Computed values

Task: estimate the r2SCAN+rVV10 result for the (101̄0) surface of PbZnYb (space group P6₃mc) (16.3 Å film).
Answer: theoretical band gap 0.00 eV

Task: estimate the PBEsol result for a (101̄0)-oriented slab of Al₄Fe₃Mn₂ (about 14 Å thick (on the ordered crystal's own axes), with Si for the outermost Al).
Answer: theoretical band gap 0.00 eV